Computed values

LaCuOTe in P4/nmm, on the lattice of AcCuOTe by vdW-DF2 (remark: doubtful: the cell isn't fully relaxed; without LO-TO splitting) => top zone-centre optical mode 355 cm⁻¹
Cu2La2PSb in P-6m2 by PET-OMat-S (machine-learned potential) => frequency of the lowest Γ-point optical mode (negative values denote imaginary frequencies) 29.72 cm⁻¹
Ta4W3 in P6/mmm by SevenNet-l3i5 (machine-learned potential) (remark: without LO-TO splitting) => top zone-centre optical mode 224 cm⁻¹
Ga2Hf3Mo in P2/m by SevenNet-0 (machine-learned potential) (remark: doubtful: it relaxed to a cell whose proportions differ from the given one's by over 8%) => highest Γ-point phonon frequency of the simulation cell 149.7 cm⁻¹
CuLaMg in P4/nmm by DFT-r2SCAN => bulk resistivity at room temperature 59.7 micro-ohm cm
AgCaClSe in R-3m by DFT (LDA) (remark: without LO-TO splitting) => top zone-centre optical mode 260 cm⁻¹
In2Sc2Zr in I4/mmm by WC => density of electronic states g(E) within roughly 0.2 eV on either side of the Fermi level 1.104 states/eV per atom
AlAsPTl in P-4m2 by DFT (LDA) (remark: without LO-TO splitting) => top zone-centre optical mode 402 cm⁻¹
H4La4S2SeTe in C2/m, (010) biaxial strain, ε = -0.75% by SevenNet-0 (machine-learned potential) => strain energy per atom 0.883 meV/atom, average in-plane stress (tensile positive) -0.962 GPa
Sr2GeO4 in I4/mmm, +1.5% biaxial strain in the (001) plane by DFT-r2SCAN => V/N 13.3 Å³/atom
BiCaLi in P6_3mc by PET-OMAD-S+D3(BJ) (machine-learned potential) => frequency of the lowest Γ-point optical mode (negative values denote imaginary frequencies) 23.29 cm⁻¹, κ_l,avg (300 K) 3.150 W/m·K, κ_L perpendicular to c at 300 K 3.280 W/m·K, lattice thermal conductivity κ_L along c at 300 K 2.890 W/m·K, orientation-averaged phonon thermal conductivity at 300 K for isotopically pure material 3.178 W/m·K
Heusler AlCo2Nb in Fm-3m by BEEF-vdW => net magnetization 0.50 μB per atom; vs lab value: saturation moment per atom = 0.338 μB (L2_1)
AlGa2Ta in I-4m2 by DFT-PBEsol => V/N 15.4 Å³/atom
B4P2AsSb in Pmm2, at 20 GPa by DFT-PBEsol => theoretical VBM–CBM gap 0.43 eV
CdMgSe2 in P4/mmm by PET-OMat-S (machine-learned potential) => E_f -0.84 eV atom⁻¹
MgCu2SiTe4 in I-42m by PET-OMAD-S (machine-learned potential) => V/N 27.3 Å³/atom
Al2B3P5 in Imm2 by PET-OMAD-S (machine-learned potential) (remark: without LO-TO splitting) => top zone-centre optical mode 724 cm⁻¹
CoFeVZn in F-43m by DFT-PBEsol => C44 131.5 GPa, VRH Poisson's ratio 0.299, polycrystalline longitudinal sound velocity 6.650 km s⁻¹, speed of sound (shear waves, polycrystal) 3.559 km s⁻¹, θ_D from elastic constants 529.8 K
copper thiophosphate in P-43m by DFT-PBEsol => bulk modulus B_0 94 GPa
PtS in P42/m, +1.5% biaxial strain in the (001) plane by DFT-PBEsol => frequency of the lowest Γ-point optical mode (negative values denote imaginary frequencies) 68.53 cm⁻¹
Ag3Ir2 in R-3m by DFT-r2SCAN => frequency of the lowest Γ-point optical mode (negative values denote imaginary frequencies) 35.87 cm⁻¹
CdCu4O6Sr in Pmm2, under biaxial strain of +3.6% in the (001) plane, other dimensions fixed by WC => density of electronic states g(E) within roughly 0.4 eV on either side of the Fermi level 0.331 states/eV per atom
SrZn2AlGe in I4mm by DFT-PBEsol => V/N 19.8 Å³/atom
C6HfNb3Si2 in P3m1 by DFT-HSE06 => theoretical VBM–CBM gap 0.00 eV